Fe2Co3Al (P-3m1)
functional: r²SCAN
spin polarization of the current (negative for minority spin): 100 %
lowest plasma frequency ω_p along any direction: 4.80 eV
maximum plasma frequency over all directions: 5.88 eV
resistivity–mean free path product: 15.4 10⁻¹⁶ Ω m²
best-axis resistivity scaling figure of merit ρ_0 × λ: 13.8 10⁻¹⁶ Ω m²
ρλ along the worst axis: 19.9 10⁻¹⁶ Ω m²

RbBiSiS4 (P2_1/c)
functional: r2SCAN, averaged at 300 K, over all directions
average effective mass of holes: 2.53 m_e

BaAg2Hg2O4 (P4/nbm)
functional: r²SCAN
shear modulus G: 20 GPa
Young's modulus: 54 GPa

CrZr7(P2O7)8 (P-1)
functional: PBE0
atomic volume: 14.6 A^3/atom

Sr5Ge2N6 (C2/c)
functional: r2SCAN+rVV10, without spin-orbit coupling, averaged at 300 K, over all directions
average effective mass of holes: 1.86 m_e

Ti3Ni4Ga2 (R-3m), (0001) surface plane, slab: large
functional: r²SCAN
DFT-r2SCAN adsorption energy of atomic fluorine: -2.503 eV

Y4As3Se (I4/mmm), (001) surface plane
functional: r²SCAN
remark: on the Y2AsSe side of (001), next to As and Y
r2SCAN H2* dissociation barrier: 1.84 eV
r2SCAN E_act for surface dissociation of H2 (gas-phase initial state): 1.68 eV
r2SCAN energy of H2 fragments coadsorbed on neighboring sites: 1.53 eV
r2SCAN transition-state energy for H2 dissociation: 1.68 eV

GaSn2Bi (I-42d), (001) surface plane
functional: RPBE
remark: relaxed again to a volume 10% larger than its try's
H adsorption energy (RPBE): 0.26 eV
adsorption energy of OH calculated with the RPBE functional: 0.12 eV
RPBE adsorption energy of H relative to that of OH: 0.14 eV

BiInO4 (Cmmm), (010) surface plane
functional: r2SCAN+rVV10
E_vac − E_CBM (semilocal DFT): 7.74 eV
semi-local DFT ionization potential (IP): 7.83 eV

CaInBr3 (Cmcm)
functional: r2SCAN+U, scaled to measurement
r²SCAN+U emission energy E_em of Mn²⁺: 2.01 eV

HfMoGe (Pnma), (210) surface plane
functional: RPBE
RPBE molecular adsorption energy of N2: -1.04 eV

KTl(CN)4 (I4_1/a)
functional: r2SCAN+rVV10
shear modulus G: 5 GPa
Young's modulus: 14 GPa

CsGa7 (R-3m)
functional: r²SCAN
formation enthalpy: -0.16 eV atom⁻¹

CaB2C2 (I4/mcm)
functional: r2SCAN+rVV10
shear modulus G: 105 GPa
Young's modulus: 254 GPa

ZnTiF6 (R-3)
functional: HSE06
calculated E_g (direct): 6.60 eV

AlAsSe3 (Cmc21)
functional: G0W0 from r2SCAN
calculated E_g (G0W0): 1.57 eV

pyrochlore Bi2Ir2O7, (100) surface plane
functional: r2SCAN+rVV10
work function: 4.76 eV

Hf4GaSi (P4/mcc)
functional: r²SCAN
ρ: 11.79 g/cm3
energy above the lowest-energy combination of other phases: -2 meV atom⁻¹
energy of cohesion: 6.12 eV atom⁻¹
total density of states (TDOS) at E_F: 0.59 per eV per atom

Co3Ga2Ge (Cmmm), no spin
functional: r²SCAN
atomic volume: 11.6 A^3/atom

GdScO3 (Pnma), (100) surface
functional: r²SCAN
remark: edges about 0.3 eV deeper on a face of like energy
E_vac − E_CBM (semilocal DFT): 1.78 eV
semi-local DFT ionization potential (IP): 6.40 eV

Pb3TiO5 (P1)
functional: G0W0 from r2SCAN (with r2SCAN's spin-orbit coupling added)
calculated minimum direct band gap (G0W0+SOC): 3.81 eV
calculated minimum direct gap minus fundamental gap from G0W0 with spin-orbit coupling: 0.07 eV

HfCoGe (Pnma), (210) surface plane, slab: large
functional: r²SCAN
DFT-r2SCAN adsorption energy of atomic fluorine: -2.102 eV

KGaGeS4 (P2_1)
functional: G0W0 from r2SCAN (with r2SCAN's spin-orbit coupling added)
calculated minimum direct band gap (G0W0+SOC): 4.54 eV
calculated minimum direct gap minus fundamental gap from G0W0 with spin-orbit coupling: 0.00 eV

Y12Co5Hg (Immm)
functional: r²SCAN
shear modulus G: 30 GPa
Young's modulus: 76 GPa

Ag2HgSiSe2S2 (C2)
functional: r²SCAN
formation enthalpy: -0.37 eV atom⁻¹

ZrMo2O8 (C2/m), (001) surface
functional: r2SCAN+rVV10
valence band maximum below the vacuum level: 9.18 eV

Zr5Sn3Si (P6_3/mcm)
functional: r²SCAN
ρ: 7.29 g/cm3
energy above the lowest-energy combination of other phases: -49 meV atom⁻¹
energy of cohesion: 5.54 eV atom⁻¹
total density of states (TDOS) at E_F: 0.52 per eV per atom

TiNbS4 (C2/m)
functional: optB86b-vdW
energy barrier for interlayer sliding: 3.70 meV Å⁻²
energy barrier for interlayer sliding at the more resistant gap if two exist: 3.70 meV Å⁻²

BaYFeO4 (Pnma)
functional: r2SCAN+U
formation enthalpy: -2.96 eV atom⁻¹

GeTe2 (I-42d), neutral V(Ge) center, Ge-rich
functional: r2SCAN+rVV10
energy of formation: 1.11 eV

Mn3Co4Si (R-3m), (11-20) surface plane
functional: r²SCAN
E_surf: 2.44 J/m2

Hf2ZnSb3 (P-4m2), (110) surface
functional: r²SCAN
E_surf: 1.00 J/m2